triclinic C16H18S2 (No. 2) by r2SCAN+rVV10 -> pressure coefficient of the band gap dE_g/dP -186 meV/GPa, calculated derivative of the band gap with respect to ln V 2.02 eV, calculated direct-gap volume deformation potential aV 2.03 eV, bulk modulus (K) 10.9 GPa
trigonal LiAgAl (No. 156) by r2SCAN -> unscreened Drude plasma frequency ħω_p 6.28 eV, minimum Drude plasma frequency over polarization directions 5.11 eV, energy of the lowest-lying plasmon 10.91 eV, localised surface plasmon Q factor (−ε1/ε2) for 633 nm light 0.03, solar absorptance at zero transmittance 36 %, visible light transmittance of a 10 nm film 23 %
NbGa2Al (I4/mmm) by r2SCAN -> interband part of Im ε(ω) at a photon energy of 0.5 eV 8.9, interband part of Im ε(ω) at a photon energy of 0.75 eV 9.2, interband part of Im ε(ω) at a photon energy of 1 eV 11, interband part of Im ε(ω) at a photon energy of 1.25 eV 12, interband part of Im ε(ω) at a photon energy of 1.5 eV 21, interband part of Im ε(ω) at a photon energy of 2 eV 21
SrCa2Rh (Pnma) by r2SCAN (remark: metallic, and in good metals electrons carry most of the heat) -> K/G 2.24, speed of sound (longitudinal) 3.58 km/s, transverse elastic wave velocity vt 1.90 km/s, Debye sound velocity vD 2.12 km/s, Debye temperature 200 K, minimum lattice thermal conductivity κ_min 0.41 W/(m K)